formula  symmetry  system  method  remark  result  expt.
tetragonal CdSiAs2  P-4m2, no. 115  -  vdW-DF2  -  bulk modulus K 44 GPa  -
rhombohedral Cs4ZnP2  R-3m, no. 166  +1.6% biaxial (0001) strain at constant perpendicular cell length  HSE06 hybrid DFT  -  calculated minimum direct energy gap 1.689 eV  -
tetragonal BeCu2Cl4  I-42m, no. 121  at 8 GPa  GGA-PBEsol  without LO-TO splitting  highest phonon wavenumber at q = 0 (without LO–TO splitting) 594 cm-1  -
orthorhombic In2Ga2AsBi3  Pmm2, no. 25  -  GGA-PBEsol  -  DOS within ~0.2 eV of E_F 0.124 states/eV per atom; isotropic shear modulus μ (Hill approximation) 17.79 GPa; modulus of elasticity (Hill average) 46.86 GPa; Poisson's ratio (Hill) 0.317; longitudinal wave speed c_L in a polycrystal 3.102 km s⁻¹; S-wave velocity of the polycrystalline material 1.606 km s⁻¹  -
AuCu4Ag  F-43m  -  HSE06 hybrid DFT  -  calculated energy gap 0.00 eV  -
tetragonal Ru2CO  I41/amd, no. 141  -  DFT-LDA  -  DOS within ~0.2 eV of E_F 0.987 states/eV per atom  -
triclinic YBr2Cl  P1, no. 1  -  rev-vdW-DF2  doubtful: it includes the strain energy of another functional's geometry  ΔH_f -2.27 eV per atom  -
TiGeO4  P21212  on the lattice of SnGeO4  DD-RSH-CAM  -  calculated minimum direct energy gap 4.747 eV  -
SrCO3  Imm2  -  r2SCAN+D3(BJ)  -  ΔH_f -2.45 eV per atom  SrCO3 (strontianite, Pnma): formation enthalpy = -291.9 kcal/mol, or -2.532 eV/atom (298 K)
MgZn3S4  Pm  -  MACE-MPA-0 (machine-learned potential)  -  ΔH_f -0.96 eV per atom  -
FeGa2Si  P63/mmc  -3.6% biaxial strain in the (0001) plane  GGA-PBEsol  -  V/N 12.8 Å3/atom  -
Zn2Ge2P3Sb  C2  -3.6% uniaxial strain along [010], other dimensions held  GGA-PBEsol  without LO-TO splitting  highest phonon wavenumber at q = 0 (without LO–TO splitting) 383 cm-1  -
monoclinic HfTa2Pt2S10  C2/m, no. 12  (100) biaxial strain, ε = +0.75%  rVV10  without LO-TO splitting  highest phonon wavenumber at q = 0 (without LO–TO splitting) 355 cm-1  -
CoPd3  P4/mmm  +2% biaxial strain in the (001) plane, other dimensions held  r2SCAN meta-GGA  -  magnetization M 0.77 μ_B/atom  unstrained CoPd3 (phase not stated): saturation moment per atom = 0.85 μB (extrapolated to 0 K and infinite field, magnetic induction)
monoclinic ordered CuSnAs1.5Sb0.5  C2, no. 5  -  MACE-MPA-0 (machine-learned potential)  -  V/N 26.1 Å3/atom  -
HfSn2S5Se  Cm  -4.5% uniaxial strain along [001]  evGW0@PBEsol  -  calculated minimum direct energy gap 1.732 eV  -
cubic Sc2ZnAl  Fm-3m, no. 225  -  r2SCAN meta-GGA  -  V/N 18.9 Å3/atom  -
cubic LaCu4In  F-43m, no. 216  -  WC  -  ΔH_f -0.22 eV per atom  -
tetragonal RuCuZn2  P4/mmm, no. 123  -  MACE-MPA-0 (machine-learned potential)  -  ΔH_f -0.12 eV per atom  -
tetragonal O  P42/mnm, no. 136  at 3 GPa  DFT-LDA  -  maximum site-projected spin moment 0.547 Bohr magnetons  -
hexagonal SrCdOTe  P63mc, no. 186  -  HSE06 hybrid DFT  -  calculated minimum direct energy gap 2.026 eV; m_h* (harmonic average over directions) 0.341 m0; isotropic shear modulus μ (Hill approximation) 20.93 GPa; modulus of elasticity (Hill average) 54.45 GPa; single-crystal elastic constant C11 79.73 GPa; single-crystal elastic constant C12 36.80 GPa  -
NiPdZn2As2  P-4m2  +0.75% uniaxial strain along [100]  BEEF-vdW  -  DOS within ~0.2 eV of E_F 0.366 states/eV per atom; energy relative to the unstrained structure 0.073 meV/atom; uniaxial stress σ (positive in tension) 0.350 GPa  -
trigonal RbZnAlBr6  P312, no. 149  -  PET-OMAD-S (machine-learned potential)  without LO-TO splitting  highest phonon wavenumber at q = 0 (without LO–TO splitting) 311 cm-1  -
tetragonal Cu4P  I4/m, no. 87  -  GGA-PBEsol  -  calculated energy gap 0.00 eV  -